Crystal	Method	Remark	n-type SBH [eV]	p-type SBH [eV]
Fm-3m Cu(111) on Fm-3m SrS(100)	r2SCAN+rVV10 with HSE06 band edges	this method failed a lab check: a barrier's change between two metals on one substrate	0.925	2.49
Pnnm Pd2B (101) deposited on P-3m1 Ba5Ta4O15 (0001)	r2SCAN+rVV10 with HSE06 band edges	this method failed a lab check: a barrier's change between two metals on one substrate	1.16	3.19
Zr5Ge3/SiGe (110) metal-semiconductor junction	r2SCAN with HSE06 band edges	-	0.384	0.650
PtTe2/single-layer PtSe2 junction	r2SCAN+rVV10 with HSE06 band edges	this method failed a lab check: a barrier's change between two contacts, against spectra	0.531	1.21